α-cristobalite SiO$_2$(101) slab bearing 4.9 single silanols (≡Si-OH) per square nanometer of surface, band of the O-H stretch of hydrogen-bonded OH bonded to Si (the highest in wavenumber of 3 such; one mode per cell) at the reacting site after the step O-H* + Si(nPr)(OMe)3 → O-Si(nPr)(OMe)2* + MeOH, cell area 1.6 nm² by PBEsol (remark: not checked against measurements; the product may have lower forms; rough, from few k-points) => in-plane infrared intensity I$_x$ + I$_y$ per cell 700 km/mol